{"compound": "Lu2ZnO4", "space_group": "Fd-3m", "method": "r2SCAN", "enthalpy of formation [eV/atom]": -3.08}
{"compound": "LiIn3AlGeSb3", "space_group": "P1", "method": "r2SCAN", "enthalpy of formation [eV/atom]": -0.26}